First-principles data

crystal	case	theory	remark	result
non-crystalline In–Ga–Zn oxide with [In]:[Ga]:[Zn] = 5:1:6	Zn atom (bonded to 4 O; 3.17 Å from the defect) at an O vacancy holding two H (charge +2; as one H on metal and a hydroxyl; the missing O was bonded to 2 In and 1 Ga; nearest metals Ga at 1.7 Å, In at 2.1 Å, Zn at 3.2 Å, In at 3.3 Å and Zn at 3.4 Å)	HSE06 on r²SCAN geometries	such values missed their lab check; a learned potential made the glass	quadrupole coupling C_Q of ⁶⁷Zn 27.4 MHz
amorphous InGaZnO4 of low density (4.75 g/cm³)	Zn atom (bonded to 4 O; 2.63 Å from the defect) at interstitial H (charge -1; as a hydroxyl; nearest metals Ga at 2.4 Å, Zn at 2.6 Å, In at 2.6 Å, Ga at 3.0 Å and Ga at 3.1 Å)	HSE06 on r²SCAN geometries	such values missed their lab check; a learned potential made the glass; metals trap two of the electrons, and in HSE06 such forms are almost never as stable as charge +1; includes a lasting rearrangement of the glass	quadrupole coupling C_Q of ⁶⁷Zn 52.0 MHz
non-crystalline In–Ga–Zn oxide with [In]:[Ga]:[Zn] = 1:1:4	Zn atom (bonded to 4 O; 3.59 Å from the defect) at interstitial H (charge +1; as a hydroxyl; nearest metals Zn at 2.5 Å, Zn at 2.5 Å, Zn at 2.6 Å, Zn at 2.7 Å and Ga at 3.2 Å)	DFT (r2SCAN)	such values missed their lab check; a learned potential made the glass; the sign means little, as η is near 1	quadrupole coupling C_Q of ⁶⁷Zn 14.0 MHz; field-gradient asymmetry η 0.94
amorphous In-Zn oxide (In:Zn = 1:3)	Zn atom (bonded to 4 O; 3.79 Å from the defect) at interstitial H (charge -1; as a hydroxyl; nearest metals Zn at 2.2 Å, Zn at 2.4 Å, Zn at 2.4 Å, In at 2.6 Å and Zn at 2.7 Å)	DFT (r2SCAN)	such values missed their lab check; a learned potential made the glass; it may ionize in a larger cell; metals trap two of the electrons, and in HSE06 such forms are almost never as stable as charge +1; includes a lasting rearrangement of the glass	quadrupole coupling C_Q of ⁶⁷Zn 47.1 MHz; field-gradient asymmetry η 0.25